At the DFT-r2SCAN level, the (100) facet of H₂KNiO₅P (Pmn2₁, No. 31) (thickness t = 8.3 Å) shows a net magnetization of 0.20 Bohr magnetons per atom.

According to DFT-HSE06, a substitutional sulfur impurity at the chlorine site (S_Cl) (site 4 of 4) in Cl₇KMo₂O₂ (C2/c, No. 15) (substitution level 1/14) has a calculated largest eigenvalue gap in the neighborhood of the Fermi level of 2.517 eV, a calculated energy of the lowest unoccupied state relative to the highest occupied state of 2.517 eV, a total spin moment ms of the cell of 3 μ_B and a maximum site-projected spin moment of 0.465 μ_B.

According to LAK, a substitutional iridium impurity at the rhodium site (Ir_Rh) in Cu₄NbRh (F-43m, No. 216) (substitution level 1/4) has a DOS within ~0.4 eV of EF of 0.346 states/eV per atom.

When undoped ZnS (6H, P63mc) is measured, the band gap is 3.84 eV. According to revPBE0, a substitutional titanium impurity at the zinc site (Ti_Zn) (site 1 of 3) in 6H-zinc(II) sulfide (substitution level 1/18) (remark: doubtful) has a calculated largest eigenvalue gap in the neighborhood of the Fermi level of 2.445 eV.